{"compound": "amorphous In-Ga-Zn-O (In:Ga:Zn = 2:3:1)", "system": "In atom (bonded to 4 O; to 5 O without the defect; 2.39 Å from the defect) at an O vacancy with one H 2.9 Å away (charge -1; as H on metal; the missing O was bonded to 2 In and 2 Ga; the metals nearest to the vacant site are Zn at 0.9 Å, In at 2.2 Å, In at 2.4 Å, Ga at 2.6 Å and Zn at 3.4 Å)", "method": "HSE06 on r2SCAN geometries", "remark": "such values missed their lab check, which had only other elements; a learned potential made the glass; metals trap two of the electrons, and in HSE06 such forms are almost never as stable as charge +1", "¹¹⁵In NMR quadrupolar coupling parameter C_Q [MHz]": -134}
{"compound": "Ga2O3 with an amorphous structure", "system": "O atom (bonded to 3 Ga; 2.74 Å from the defect) at an O vacancy holding one H (charge -1; as H on metal; the missing O was bonded to 3 Ga; nearest metals Ga at 2.0 Å, Ga at 2.0 Å, Ga at 2.6 Å, Ga at 2.7 Å and Ga at 3.0 Å)", "method": "LAK on r2SCAN geometries", "remark": "such values missed their lab check; a learned potential made the glass; metals trap two of the electrons", "¹⁷O quadrupole coupling constant (C_Q) [MHz]": 5.13}
{"compound": "interstitial H in amorphous In-Ga-Zn oxide (In:Ga:Zn = 1:1:4)", "system": "156-atom sample no. 1", "method": "HISS + transition-state theory with r2SCAN prefactors", "remark": "a learned potential made the glass; the activation energy is too high, to judge by measurements", "log10 of the defect diffusivity in cm²/s, charge +1, 100 °C": -17.3}
{"compound": "gas-phase reaction Zr(OMe)4(NCMe) → Zr(OMe)4 + MeCN", "system": "NCMe: acetonitrile", "method": "ωB97M-V//PBE0-D3(BJ)", "remark": "not checked against measurements", "Gibbs free energy of reaction at 298 K and 1 bar [kJ mol⁻¹]": -12}
{"compound": "CuAu-I ordered In0.5Ga0.5As", "space_group": "P-4m2", "system": "As-on-Ga antisite defect, total magnetization (μB): 0 for q = +2, 1 for q = +1", "method": "HISS", "remark": "such values missed their lab check", "E_rel (q = +2, from the q = +1 geometry) [eV]": 0.19, "HR factor, q = +2, starting at the q = +1 geometry": 10, "effective mode energy in charge state +2, one-dimensional +2/+1 configuration coordinate [meV]": 18, "E_rel (q = +1, from the q = +2 geometry) [eV]": 0.19, "HR factor, q = +1, starting at the q = +2 geometry": 11, "effective mode energy in charge state +1, one-dimensional +2/+1 configuration coordinate [meV]": 18}
{"compound": "ordered Hf0.5Zr0.5O2", "space_group": "Pc", "system": "Sc dopant on a Hf site, polar orthorhombic phase, Hf and Zr in alternate (001) planes, charge +1, spin 1, about C1 symmetry, nucleus: O with 2 Zr at 2.06 to 2.14 Å and 1 Hf at 2.15 Å, 2.68 Å from the atom with the most spin", "method": "HSE06", "remark": "a lower, rearranged state exists", "N_p↑ − N_p↓ in the atom's PAW sphere [electrons]": 0.036}
{"compound": "MoCl4* → MoCl3* + Cl* on Mo(321) precovered with 5.4 Al/nm²", "system": "cell cross-section 1.11 nm^2", "method": "harmonic transition-state theory on RPBE//rev-vdW-DF2", "remark": "may be too fast, as any rise to the separated fragments isn't counted", "log10 of the reactive sticking probability at 300 °C": 0.0}
{"compound": "the transition state in the aqueous oxidation of the Ge-Ge bond of GeH2(GeH3)-GeH3 (a cluster model of germanium) by HO2⁻", "system": "no further explicit waters, etchant at 1 mol/L, one-step oxidation; at this point: 2 Ge-O bonds form, Ge-Ge breaks and O-O breaks", "method": "ωB97M-V/SMD//B3LYP-D4", "Ge-Ge Wiberg bond order (bond to the leaving group)": 0.58, "IAO partial charge of the central Ge [e]": 0.02, "IAO charge on the leaving Ge [e]": 0.55, "WBI(Ge–O, forming)": 0.21}
{"compound": "hexagonal La2O3(0001) hydroxylated to 10.0 OH groups/nm²", "system": "C atom (in C9H24N3Zr; bonded to 2 H, N and C; one of 3 alike) of the adsorbed product of the step O-H* + Zr(NEtMe)4 → O-Zr(NEtMe)3* + HNEtMe, surface coverage 0.83 nm⁻²", "method": "PBEsol ΔSCF on r2SCAN+rVV10 geometries", "remark": "not checked against measurements; one of several forms of this termination; the surface is metastable, as it has a lower form; the product may have lower forms; a little less sure, as it converged slowly", "C 1s BE shift vs. the C bonded to C, N and 2 H in tetrakis(ethylmethylamino)zirconium vapour [eV]": -1.40}
{"compound": "initially clean Ir(100) after adsorption of 0.9 Cl atoms per nm²", "system": "removal of one surface atom as Ir(g), 1.18 nm^2 surface supercell", "method": "r2SCAN+rVV10", "remark": "not checked against measurements; an upper bound", "minimum removal energy over the sites sampled, any ligands coming from the surface [eV]": 7.99}
{"compound": "4H-SiC", "system": "B dopant on a C site adjacent to an As dopant on a Si site, on the quasi-cubic site of C and the quasi-cubic site of Si, net spin 1 μB at charge +1 and 0 μB at charge 0", "method": "HSE06", "remark": "the carrier changes its orbital on the way; such barriers missed their lab check, and real ones can be far lower", "height of the crossing point above the initial-state minimum in the configuration coordinate diagram, hole capture at q = 0 [eV]": 0.04, "Marcus barrier for hole capture in charge state 0 [eV]": 0.04}
{"compound": "amorphous In-Ga-Zn-O (In:Ga:Zn = 1:4:1)", "system": "O atom (bonded to 1 In and 2 Ga; 2.89 Å from the defect) at interstitial H (charge -1; as H on metal; nearest metals Ga at 1.6 Å, Zn at 1.8 Å, Ga at 2.8 Å, Ga at 2.9 Å and Ga at 3.0 Å)", "method": "r²SCAN", "remark": "such values missed their lab check; a learned potential made the glass; usually not the lowest form at this charge", "¹⁷O quadrupole coupling constant (C_Q) [MHz]": 5.77, "η_Q": 0.13}
{"compound": "α-cristobalite SiO2(101) with 4.9 single silanols per nm²", "system": "reaction O-SiH(NMe2)2* + OH → O-SiH(NMe2)(OH)* + NMe2 (ligand's substitution by a radical; following O-H* + SiH(NMe2)3 → O-SiH(NMe2)2* + HNMe2; the grafted Si is bonded to one O of the surface), 1.63 nm² cell", "method": "r2SCAN+rVV10", "remark": "an electron probably moves, or a bond changes, on adsorption; the surface has already gained unpaired spins", "ΔZPE (adsorbed reactants → transition state) [eV]": -0.04, "zero-point energy correction to the adsorption energy before reaction [eV]": 0.12}
{"compound": "a-In-Zn-O (cation ratio In:Zn = 1:1)", "system": "O atom (neighbours In at 2.04 Å (which has 5 O), In at 2.12 Å (5 O), In at 2.27 Å (6 O); 3.03 Å from the defect) at an O vacancy (charge +2; the missing O was bonded to 4 In; nearest metals In at 2.6 Å, In at 2.7 Å, In at 2.7 Å, In at 2.8 Å and Zn at 3.4 Å)", "method": "LAK with a full core hole on r2SCAN geometries", "remark": "such values missed their lab check; a learned potential made the glass; includes a lasting rearrangement of the glass", "change in oxygen K-edge X-ray absorption onset energy from that of the same atom without the defect [eV]": 0.08, "ΔE_centroid (O K-edge XAS, relative to the same atom without the defect) [eV]": -0.06}
{"compound": "clean ruthenium (0001) surface", "system": "ordered monolayer of the carboxylic acid C12H22O2 (R-COOH → RCOO* + ½ H2, R = undec-10-enyl), 3.97 × 10¹⁴ molecules/cm², 1 per cell", "method": "optB88-vdW on rev-vdW-DF2 geometries", "remark": "not checked against measurements; noisy by about 0.05 eV", "substrate workfunction (WF) before SAM deposition [eV]": 5.32}
{"compound": "Rh(acac)(CO)2 adsorbed on Rh(111) precovered with 5.1 C2H5 per nm²", "system": "1.57 nm² cell, acac: acetylacetonate", "method": "rev-vdW-DF2", "shortest bond from adsorbate Rh to surface Rh [angstrom]": 2.69, "smallest bond length between C of the adsorbate and Rh of the surface [angstrom]": 1.91, "maximum C–C bond distance in the adsorbate [angstrom]": 1.51, "Rh–O bond distance in the adsorbate [angstrom]": 2.07, "d_max(C-O) within the adsorbate [angstrom]": 1.28, "d_max(Rh-C) within the adsorbate [angstrom]": 2.03}
{"compound": "zircon (ZrSiO4)", "system": "vacancy on the O sublattice, total magnetization (μB): 1 for q = +1, 0 for q = 0", "method": "HISS + one-dimensional multiphonon theory with HSE06 coupling", "remark": "one charge is never the lowest (negative U); other routes probably dominate; such values missed their lab check badly, and real capture can be far faster", "direct multiphonon-emission cross section for conduction-band electron capture at room temperature, q = +1 [cm²]": 8.7e-22}
{"compound": "amorphous HfOF2 model", "system": "reaction Hf* + 4 F* + 3 Hacac(g) → Hf vacancy + HfF(acac)3(g) + 3 HF(g) at a top Hf atom (originally bonded to 6 F), 1.39 nm^2 surface supercell", "method": "r2SCAN+rVV10", "remark": "this method missed its lab check on which materials etch; one site of one small amorphous model", "net reaction energy per atom removed [eV]": 2.64}
{"compound": "gas-phase silylation Co(tmeda)Cl2 + SiHCl3 → Co(SiCl3)(tmeda)Cl + HCl", "system": "tmeda: tetramethylethylenediamine", "method": "ωB97M-V//ωB97X-D3(BJ)", "remark": "not checked against measurements", "heat of reaction ΔH at 298 K [kJ mol⁻¹]": 99.0, "Gibbs free energy of reaction at 100 °C and 1 bar [kJ mol⁻¹]": 108.1, "Gibbs free energy of reaction at 200 °C and 1 bar [kJ mol⁻¹]": 111.4, "Gibbs free energy of reaction at 300 °C and 1 bar [kJ mol⁻¹]": 114.8, "Gibbs free energy of reaction at 400 °C and 1 bar [kJ mol⁻¹]": 118.2}
{"compound": "Si substituting for Hf near the a-HfO2/a-SiO2 interface", "system": "0.3 Å into the amorphous HfO2 from interface 2, at a site bonded to 7 O, Fermi level at the VBM of amorphous HfO2, against Si and hcp Hf", "method": "HSE06", "remark": "one site in one model; not converged with the cell's size; a hybrid's energy for a metal is a doubtful reference; not checked against measurements", "ΔH_f (q = +2) [eV]": 0.87, "ΔH_f (q = +1) [eV]": 2.41, "ΔH_f (q = 0) [eV]": 2.97, "ΔH_f (q = -1) [eV]": 8.29}
{"compound": "a-In-Zn-O (cation ratio In:Zn = 5:1)", "system": "O atom (bonded to 4 In at 2.11 to 2.33 Å), non-defective cell, melt-quench realization 6", "method": "r²SCAN", "remark": "such values missed their lab check; a learned potential made the glass", "¹⁷O quadrupole coupling constant (C_Q) [MHz]": 2.45, "η_Q": 0.33}
{"compound": "zinc blende polymorph of Zn0.67Mg0.33O with an anion-site Se fraction of 4.17%", "system": "zero external stress, random alloy modelled by one Zn32Mg16O46Se2 SQS", "method": "r²SCAN", "remark": "the same calculation in HSE06 missed its lab check", "calculated E_g (counting any defect levels) [eV]": 1.7}
{"compound": "an intermediate of the gas-phase addition CrO2Cl2 + NH3 → Cr(NH2O)(OH)Cl2", "system": "singlet, whose only reacting bonds are the old H-N and the new N-O", "method": "ωB97X-D3(BJ)", "remark": "spin-contaminated", "entropy relative to the separated reactants at 298 K and 1 bar [J/(mol K)]": -128.9, "chlorine–hydrogen interatomic distance for the additional bond joining the reactants [angstrom]": 2.05, "Mayer bond order of the additional Cl–H bond between the two reactants": 0.20, "net Hirshfeld charge on the first reactant moiety [e]": -0.57}
{"compound": "sinoite (Si2N2O)", "system": "P dopant on a Si site adjacent to a F dopant on an O site, charge +1, spin 1/2, about C1 symmetry, nucleus: N with 1 P at 1.64 Å and 2 Si at 1.76 to 1.78 Å, 1.64 Å from the atom with the most spin", "method": "r2SCAN on HSE06 geometries", "¹⁴N nuclear quadrupole coupling constant [MHz]": -2.51, "spin density integrated over the atom's Voronoi cell [electrons]": 0.135}
{"compound": "O vacancy decorated with 2 F atoms near the amorphous HfO2/amorphous InGaZnO4 interface", "system": "5.7 Å from interface 1 on the amorphous HfO2 side", "method": "r²SCAN", "remark": "one site in one model; a lower structure may be missing; not checked against measurements", "E_b relative to 2 free F atoms (positive if bound), E_F at midgap of a-InGaZnO4 [eV]": 7.08, "binding energy of 2 F relative to free atoms (positive = bound), with the Fermi level at the conduction band minimum of amorphous InGaZnO4 [eV]": 8.59}
{"compound": "α-Al2O3", "space_group": "R-3c", "system": "Fe interstitial, defect charge +3, spin moment 1 μ_B, 1×10²⁰ defects per cm³, 300 K, BTE-RTA, phonon-electron scattering not included", "method": "r2SCAN + T-matrix and Boltzmann transport", "remark": "this method missed its lab check on dopants that give free carriers; the defect's scattering is probably a little low; leaves out scattering by the defect's spin or reorientation", "phonon frequency f_50 at 50% of the accumulated κ_ph [THz]": 3.9, "mean free path below which phonons carry 50% of the heat [nm]": 67}
{"compound": "transition state of the gas-phase protolysis TaH3Cp2 + HCOOH → TaH2(HCOO)Cp2 + H2", "system": "reaction path with 2S+1 = 1", "method": "ωB97X-D3(BJ)", "interatomic distance of the nascent H-H bond [angstrom]": 0.87, "Mayer bond-order index for the developing H-H bond": 0.52}
{"compound": "amorphous Ga-Zn oxide (Ga:Zn = 1:2)", "system": "O atom (bonded to 1 Ga and 3 Zn; 3.41 Å from the defect) at an O vacancy holding one H (charge +1; as H on metal; the missing O was bonded to 1 Ga and 3 Zn; nearest metals Ga at 1.8 Å, Zn at 2.3 Å, Zn at 2.4 Å, Zn at 2.5 Å and Zn at 3.6 Å)", "method": "r²SCAN", "remark": "such values missed their lab check; a learned potential made the glass; the sign means little, as η is near 1", "¹⁷O quadrupole coupling constant (C_Q) [MHz]": 3.06, "η_Q": 0.91}
{"compound": "fluorinated wurtzite ZnO(10-10) with 11.9 F per nm²", "system": "surface O atom (bonded to 4 Zn; 1.6 Å below the adsorbate-free surface's top heavy atom) beside intact adsorbed aniline, surface coverage 0.75 nm⁻²", "method": "r2SCAN ΔSCF on r2SCAN+rVV10 geometries", "remark": "its lab check passed, but had no case like this; the surface is metastable, as it has a lower form; a bond of the surface opens", "O 1s BE (vs. E_vac of the adsorbate-free surface, one-point calibration to experiment) [eV]": 537.28, "O 1s BE shift from the substrate signal [eV]": 0.11, "initial-state term of ΔE_B(O 1s) relative to the substrate line [eV]": -0.13, "final-state component of the O 1s CLS (referenced to the substrate line) [eV]": 0.24}
{"compound": "substrate-free 1L-WSi2N4 with one adsorbed Au atom", "method": "rev-vdW-DF2", "remark": "such values missed their lab check", "(+1/0) charge transition level above the VBM [eV]": -0.23, "(+1/0) charge transition level below the CBM [eV]": 2.31, "ε(+1/0) − E_vac [eV]": -5.58, "(0/-1) charge transition level above the VBM [eV]": 0.71, "(0/-1) charge transition level below the CBM [eV]": 1.36, "ε(0/-1) − E_vac [eV]": -4.63}
{"compound": "GeTe", "space_group": "R3m", "system": "polar rhombohedral structure, in tension along [2-1-13], other stresses relaxed", "method": "r²SCAN", "elastic strain energy per atom under a tensile strain of 10% [meV/atom]": 15.3, "elastic strain energy per atom under a tensile strain of 11.2% [meV/atom]": 18.0, "elastic strain energy per atom under a tensile strain of 12.5% [meV/atom]": 20.9, "elastic strain energy per atom under a tensile strain of 15% [meV/atom]": 26.4}
{"compound": "InN (P63mc) with Sn on 6.25% of the In sites (2.0×10²¹ cm⁻³)", "system": "periodic array of neutral dopants, at the undoped r2SCAN lattice", "method": "r²SCAN", "remark": "the same calculation in HSE06 missed its lab check", "relative change in optical effective mass due to spin-orbit coupling for the undoped host with rigid bands at the same electron density [%]": 0.0}